Calculated properties

[r2SCAN+U+rVV10] CoC2O4·2H2O (space group C2/c): elastic stiffness C44 = 10.9 GPa, elastic stiffness C55 = 12.9 GPa, elastic stiffness C66 = 8.0 GPa, elastic stiffness C15 = 1.1 GPa, elastic stiffness C25 = -0.2 GPa, elastic stiffness C35 = 3.7 GPa